First-principles data

| Compound | Space group | Method | Remark | Enthalpy of mixing ΔH<sub>mix</sub> from the Fm-3m end members PbSe and PbS [meV/atom] |
|---|---|---|---|---|
| cubic ordered PbSe<sub>0.25</sub>S<sub>0.75</sub> | Pm-3m, #221 | WC | doubtful: it includes the strain energy of another functional's geometry | 10.37 |